Calculated properties

Cs6Sn43H6 [R32] was studied in DFT (r2SCAN), where its E_f equals -0.09 eV per atom.
Within r2SCAN+rVV10, K2Ag2Au [Immm] is found to have an E_f of -0.08 eV per atom.
Au2Cr3Hf4Si3O24 [P1] was studied in DFT (r2SCAN), where its E_f equals -2.54 eV per atom.
Within r2SCAN+rVV10, Li6Zn2In4Ga8Se12S5 [P-3m1] is found to have an E_f of -0.86 eV per atom.
Hf3TeSe5 [P31m] was studied in r2SCAN+rVV10, where its E_f equals -1.44 eV per atom.
Li5V4N8 [P1] was studied in DFT (PBEsol), where its E_f equals -0.89 eV per atom.
Within DFT (r2SCAN), Ni4InO8 [R-3m] is found to have an E_f of -1.13 eV per atom.
Within r2SCAN+rVV10, TlBi [I4_1/amd] is found to have an E_f of 0.03 eV per atom.
ordered ZnHf0.5Ti0.5N2 [Pmn2_1] was studied in hybrid DFT (HSE06), where its E_f equals -0.98 eV per atom.
Sc5W3IrHg [R3m] was studied in r2SCAN+rVV10, where its E_f equals 0.07 eV per atom.
Within r2SCAN+rVV10, Y3Sn2SbTe8 [C2/m] is found to have an E_f of -0.95 eV per atom.
Within HSE06+D3, CsZnInAs2 [C2/m] is found to have an E_f of -0.47 eV per atom.
Within DFT (r2SCAN), cubic K2SiF6 [Fm-3m] is found to have an E_f of -3.42 eV per atom. In experiments on it, the formation enthalpy is -2956 kJ/mol (298 K).
Y2Co3Al9 [Cmcm] was studied in DFT (r2SCAN), where its E_f equals -0.53 eV per atom.
Cs4TeCl2 [Cmmm] was studied in r2SCAN+rVV10, where its E_f equals -1.73 eV per atom.
rhombohedral molybdenum disulfide was studied in r2SCAN+D4, where its E_f equals -1.00 eV per atom. When MoS2 (P63/mmc) is measured, the formation enthalpy is -276.01 kJ/mol, or -0.95355 eV/atom (298 K).
MgBe2P2 [P-3m1] was studied in r2SCAN+rVV10, where its E_f equals -0.58 eV per atom.
MgVSiO4 [P4122] was studied in r2SCAN+U, where its E_f equals -2.86 eV per atom.
Within r2SCAN+U, wolframite-type FeMoO4 [P2/c] is found to have an E_f of -1.84 eV per atom. Experimentally, FeMoO4 (phase not stated) has a formation enthalpy of -257.1 kcal/mol.
Within DFT (r2SCAN), TiTa3 [Pm-3n] is found to have an E_f of 0.03 eV per atom.
Within hybrid DFT (HSE06), ZnBeSe2 [I-42d] is found to have an E_f of -0.89 eV per atom.
Within DFT (r2SCAN), Ca3B7C11 [Amm2] is found to have an E_f of -0.27 eV per atom.
BaNi7Al4Ti2O18 [P-1] was studied in r2SCAN+U, where its E_f equals -2.40 eV per atom.
Within DFT (r2SCAN), Cu2InBSe4 [I-4] is found to have an E_f of -0.34 eV per atom.